Simulation summary

| crystal | symmetry | case | theory | surface formation energy [J/m2] |
|---|---|---|---|---|
| Ba2Pt3Ge5 | Ibam | (101) facet | r2SCAN meta-GGA | 0.73 |
| BaCdGa4O8 | Imm2 | (100) surface | r2SCAN meta-GGA | 1.13 |